formula, space group, system, theory, remark, net magnetic moment [μB/atom]
lanthanum vanadite, No. 221, in the NdVO3 lattice, PBEsol, doubtful, 0.11
RuNiSi, F-43m, on the lattice of CoNiSi, PBE, -, 0.00